| Formula | Space group | System | Theory | E_sol(Ca_Ta) [eV] | Ta-site substitutional solution enthalpy of Ca at solute saturation [eV] | Volume change per Ca atom substituting for Ta [Å3] |
|---|---|---|---|---|---|---|
| Ta | Im-3m | dilute Ca solute | DFT (r2SCAN) | 3.31 | 3.31 | 8.5 |